First-principles data

Q: What does AMSET without the carriers' screening of phonons (r2SCAN's bands fitted to HSE06's, with spin-orbit coupling) give for chalcopyrite CuGaSe2 (temperature: 300, bands: hse06, carriers: electrons, doping: 19)?
A: The Seebeck coefficient calculated with AMSET at 300 K and an electron concentration of 10¹⁹ cm⁻³ is -86 μV/K, the AMSET power factor at 300 K and optimal electron doping is 6.0 μW/(cm K²), the AMSET power factor at 300 K and optimal electron doping along the most favourable axis is 6.0 μW/(cm K²), the n-type power factor anisotropy at 300 K (AMSET, best-axis peak over worst-axis value at the same doping) is 1.0 and the ZT at optimal n-type doping (T = 300 K, assumed κL) is 0.16.

Q: What does AMSET without the carriers' screening of phonons (r2SCAN's bands fitted to HSE06's, with spin-orbit coupling) give for SrCaSn (Pnma) (temperature: 300, bands: hse06, carriers: electrons, doping: 19)?
A: The Seebeck coefficient calculated with AMSET at 300 K and an electron concentration of 10¹⁹ cm⁻³ is -177 μV/K, the AMSET power factor at 300 K and optimal electron doping is 7.4 μW/(cm K²), the AMSET power factor at 300 K and optimal electron doping along the most favourable axis is 14.1 μW/(cm K²), the n-type power factor anisotropy at 300 K (AMSET, best-axis peak over worst-axis value at the same doping) is 5.4 and the ZT at optimal n-type doping (T = 300 K, assumed κL) is 0.17.